Calculated properties

According to PBE, the (100) surface of hafnium titanate (HfTiO₄) (#12) (5.1 Å film) has an EA of 3.34 eV. According to r2SCAN, N_O (next to 2 Ir and 1 Ti) in titanium iridium oxide TiIrO₄ (#65) (12.5% N) has an average DOS within approximately ±0.4 eV of the Fermi level of 0.253 states/eV per atom.